Calculations on Al2NiCo in P4/mmm, No. 123 with DFT-PBE yield a magnetic moment of 0.13 μ_B/atom. Calculations on As2CrO6 in P-31m, No. 162 with DFT-PBEsol (remark: doubtful) yield a magnetic moment of 0.44 μ_B/atom.